{"formula": "(10-10) Hf3Zr3GaBi2 surface", "sg": "P-62m, #189", "case": "19.7 Å film", "xc": "DFT-r2SCAN", "work function [eV]": 3.65}